Calculated properties

At the GGA-PBEsol level, a (112̄0) slab of Ca1 Si2 (approximately 10 Å thick) shows a density of states within about 0.2 eV of the Fermi energy of 0.273 states/eV per atom.
At the r²SCAN level, Mo1 P3 Ta1 W1(112̄0) surface [P3m1, No. 156] (4.8 Å thick layer) shows a density of states within about 0.2 eV of the Fermi energy of 0.427 states/eV per atom.
At the rev-vdW-DF2 level, Pt2Mo-type VNi₂(100) surface (3.7 Å thick layer) shows a density of states within about 0.2 eV of the Fermi energy of 1.542 states/eV per atom.
According to GGA-PBEsol, epsilon-Cu₃Sn(100) surface [Pmmn, No. 59] (4.3 Å thick layer) has a density of states within about 0.2 eV of the Fermi energy of 0.514 states/eV per atom.